Computed values

low-density a-InGaZnO4 (ρ = 5.24 g/cm³), In atom (bonded to 5 O at 2.04 to 2.28 Å), defect-free, melt-quenched sample 2 by r²SCAN (remark: such values missed their lab check, which had only other elements; a learned potential made the glass) → ¹¹⁵In C_Q 152 MHz, η (EFG) 0.72